With HSE06 hybrid DFT, we obtain for a vanadium dopant on a Si site neighboring the H interstitial in 4H-SiC (4H polytype, charge -1, spin 1/2, on the hexagonal site of Si, about Cs symmetry, nucleus: C with 3 Si at 1.85 Å and 1 V at 2.07 Å, 2.07 Å from the atom with the most spin) (remark: a mean over unlike nuclei or directions) a carbon-13 contact hyperfine coupling of -12.9 MHz, a ¹³C anisotropic hyperfine parameter b (A∥ = a + 2b) of -1.35 MHz, an integrated spin magnetization in the atom's Voronoi volume of 0.005 electrons, a spin-up minus spin-down s occupation in the atom's PAW sphere of -0.002 electrons and a spin-up minus spin-down p occupation in the atom's PAW sphere of -0.007 electrons.